compound & symmetry & case & method & result \\
\hline
ZrTiTa₂Hf₄Ge₄ & Pmm2 & - & MACE-MPA-0 (machine-learned potential) & lowest Γ-point phonon frequency excluding acoustic modes (imaginary reported as negative) 69.62 cm⁻¹ \\
Ti₂N₂S & Cmc2₁ & uniaxial strain ∥ [001]: +2% & r2SCAN & lowest Γ-point phonon frequency excluding acoustic modes (imaginary reported as negative) 76.33 cm⁻¹; mean high-frequency relative permittivity 7.143; isotropically averaged refractive index n(λ → ∞) 2.673 \\
Sc₂CuAl₃ & P3m1 & - & PBEsol & lowest Γ-point phonon frequency excluding acoustic modes (imaginary reported as negative) 79.08 cm⁻¹ \\
SrIrNi & Imma & - & PET-OMat-S (machine-learned potential) & lowest Γ-point phonon frequency excluding acoustic modes (imaginary reported as negative) 42.53 cm⁻¹ \\